rhombohedral RbAsF6 in No. 148 was studied in DFT (PBEsol) (remark: doubtful), where its directionally averaged hole effective mass (harmonic mean) equals 8.793 m_e.

Within DFT-LDA, rhombohedral ordered SnS1.25Se0.75 in No. 160 (-0.75% uniaxial strain along [1-100]) is found to have a directionally averaged hole effective mass (harmonic mean) of 0.710 m_e, an E_strained − E_unstrained of 0.316 meV per atom and an applied uniaxial stress (σ > 0 for tension) of -0.571 GPa.

tetragonal Ga4Al3As6Sb in No. 119 was studied in DFT (PBEsol), where its directionally averaged hole effective mass (harmonic mean) equals 0.135 m_e.

cubic BaSrZr2O6 in No. 225 was studied in r2SCAN meta-GGA (remark: doubtful), where its directionally averaged hole effective mass (harmonic mean) equals 1.259 m_e.

rhombohedral ordered PbS0.4Se0.6 in No. 166 was studied in r2SCAN meta-GGA (remark: doubtful), where its directionally averaged hole effective mass (harmonic mean) equals 0.139 m_e.

cubic ordered Sn0.25Si0.75C in No. 215 (-1.6% uniaxial strain along [111]) was studied in DFT (PBE), where its directionally averaged hole effective mass (harmonic mean) equals 0.637 m_e, its E_strained − E_unstrained equals 4.039 meV per atom and its applied uniaxial stress (σ > 0 for tension) equals -6.859 GPa.

Within rVV10, SnGeSSe in Pmc21 is found to have a directionally averaged hole effective mass (harmonic mean) of 0.358 m_e.

Within WC, a sheet of TlI is found to have a directionally averaged hole effective mass (harmonic mean) of 0.336 m_e.

trigonal Ba3Ga3Si2VO14 in No. 150 was studied in DFT (PBEsol) (remark: doubtful), where its directionally averaged hole effective mass (harmonic mean) equals 2.831 m_e.

orthorhombic Au3PS4 in No. 31 was studied in LAK, where its directionally averaged hole effective mass (harmonic mean) equals 0.723 m_e.

monoclinic RbInBr4 in No. 14 was studied in DFT (PBEsol), where its directionally averaged hole effective mass (harmonic mean) equals 2.549 m_e, its shear modulus (VRH average) equals 6.72 GPa, its aggregate Young's modulus Y (VRH) equals 17.70 GPa, its polycrystalline Poisson's ratio ν (Hill average) equals 0.318 and its polycrystalline longitudinal sound velocity equals 2.445 km s⁻¹.

monoclinic ordered Hf0.25Zr0.75O2 in No. 6 (+1.2% biaxial strain in the (001) plane) was studied in DFT-LDA, where its directionally averaged hole effective mass (harmonic mean) equals 2.634 m_e.

trigonal AlScInN3 in No. 156 was studied in DFT (PBE), where its directionally averaged hole effective mass (harmonic mean) equals 0.707 m_e, its shear modulus (VRH average) equals 115.1 GPa, its aggregate Young's modulus Y (VRH) equals 289.0 GPa, its elastic stiffness constant C11 equals 376.2 GPa and its elastic stiffness constant C12 equals 128.2 GPa.

Within r2SCAN meta-GGA, a 2D form of PbCl2 is found to have a directionally averaged hole effective mass (harmonic mean) of 1.807 m_e and a mean in-plane stiffness (2D Young's modulus) of 16.41 N/m.

tetragonal CsPbClBr2 in No. 123 was studied in DFT-LDA, where its directionally averaged hole effective mass (harmonic mean) equals 0.116 m_e.

Within MS2, monoclinic InAl3P2As2 in No. 6 is found to have a directionally averaged hole effective mass (harmonic mean) of 0.256 m_e.

monoclinic BaCaMg4P4 in No. 10 (+3% biaxial strain in the (100) plane, other dimensions held) was studied in PBE+D3, where its directionally averaged hole effective mass (harmonic mean) equals 0.296 m_e.

tetragonal Bi2O2S in No. 139 (on the lattice of Bi2O2Se) was studied in DFT (PBE) (remark: doubtful), where its directionally averaged hole effective mass (harmonic mean) equals 0.563 m_e.

cubic WN2 in No. 227 was studied in r2SCAN meta-GGA (remark: doubtful), where its directionally averaged hole effective mass (harmonic mean) equals 0.350 m_e.

orthorhombic MgGeO2 in No. 36 was studied in vdW-DF-cx, where its directionally averaged hole effective mass (harmonic mean) equals 0.899 m_e.

Within DFT (PBE), a 2D form of ordered W0.25Mo0.75S2 (+4.5% uniaxial strain along a shortest lattice vector) is found to have a directionally averaged hole effective mass (harmonic mean) of 1.955 m_e.

monoclinic ordered Ge1.5Si1.5N4 in No. 5 (+2% biaxial strain in the (010) plane, other dimensions held) was studied in DFT (PBE) (remark: doubtful), where its directionally averaged hole effective mass (harmonic mean) equals 1.408 m_e and its E_strained − E_unstrained equals 12.19 meV per atom.

Within PBEsol+D3(BJ), zinc-blende AlP (-1.6% biaxial strain in the (001) plane) is found to have a directionally averaged hole effective mass (harmonic mean) of 0.361 m_e, an E_strained − E_unstrained of 4.245 meV per atom and an average in-plane normal stress (+ tensile, − compressive) of -2.123 GPa.

Within DFT (PBE), tetragonal NaScTi2O6 in No. 123 is found to have a directionally averaged hole effective mass (harmonic mean) of 1.166 m_e.